{"formula": "Ti_i in a-SiCN:H ([H] = 21 at.%)", "case": "q = +2, ensemble mean over amorphous models, lowest-energy site in each", "xc": "r2SCAN meta-GGA", "remark": "this method missed its lab check; the glass is a bond-switching model; the guest binds to a flaw of the glass in some cells", "nearest-neighbor distance of Ti [angstrom]": 1.94}
{"formula": "Ta", "sg": "Im-3m", "case": "Ti on Ta's site at the ⟨100⟩ edge dislocation, Burgers vector ⟨100⟩, line along ⟨011⟩, glide plane (011), one defect per 9.3 Å of line", "xc": "DFT (PBEsol)", "d_NN(Ti) in the bulk [angstrom]": 2.84, "net charge on the titanium atom from Löwdin population analysis, in the bulk [e]": 0.39}